Computed values

The (110) surface of Tl2CdSnTe4 (space group I-42m) was studied in the study of adsorption in HSE06 (starting from r2SCAN+rVV10's structures), where its adsorption energy of CO by HSE06 equals -0.02 eV.

The (010) surface of MgHg$_{2}$Te$_{3}$ (space group Cc, #9) was studied in the study of adsorption in HSE06 (starting from r2SCAN+rVV10's structures), where its adsorption energy of CO by HSE06 equals -0.33 eV.

The (111) surface of MgZrBi (space group P4/nmm, #129) was studied in the study of adsorption in HSE06 (starting from r2SCAN's structures), where its adsorption energy of CO by HSE06 equals -1.386 eV.

Within the study of adsorption in HSE06 (starting from r2SCAN's structures), the (111) surface of Co2Te3O8 (space group C2/c) is found to have an adsorption energy of CO by HSE06 of -0.50 eV, an adsorption energy of H2O by HSE06 of -0.75 eV and an adsorption energy of CO less that of H2O by HSE06 of 0.25 eV.

Within the study of adsorption in HSE06 (starting from r2SCAN+rVV10's structures), the (10$\bar{1}$) surface of RbSb$_{2}$Se$_{4}$ (space group P$\bar{1}$, #2) is found to have an adsorption energy of CO by HSE06 of -0.11 eV.

Within the study of adsorption in HSE06 (starting from r2SCAN+rVV10's structures), the (114) surface of AgIn3As2S2 (space group P-4m2) is found to have an adsorption energy of CO by HSE06 of -0.21 eV.

Within the study of adsorption in HSE06 (starting from r2SCAN+rVV10's structures), the (010) surface of Ag2ZnSnTeS3 (space group Cm) is found to have an adsorption energy of CO by HSE06 of -0.24 eV.

The (110) surface of La$_{2}$PbTe (space group P4/mmm, #123) was studied in the study of adsorption in HSE06 (starting from r2SCAN+rVV10's structures), where its adsorption energy of CO by HSE06 equals -0.50 eV.

The (100) surface of ordered Mg$_{0.25}$Cd$_{0.75}$Te (space group P$\bar{4}$3m, #215) was studied in the study of adsorption in HSE06 (starting from r2SCAN+rVV10's structures), where its adsorption energy of CO by HSE06 equals -0.04 eV.

Within the study of adsorption in HSE06 (starting from r2SCAN's structures), the (110) surface of chalcopyrite cadmium silicon arsenide is found to have an adsorption energy of CO by HSE06 of -0.29 eV.

Within the study of adsorption in HSE06 (starting from r2SCAN's structures), the (110) surface of chalcopyrite LiGaTe2 (space group I-42d) is found to have an adsorption energy of CO by HSE06 of -0.30 eV.

The (010) surface of orthorhombic MgSiN2 (space group Pna21) (slab: large) was studied in the study of adsorption in HSE06 (starting from r2SCAN+rVV10's structures), where its adsorption energy of CO by HSE06 equals -0.98 eV.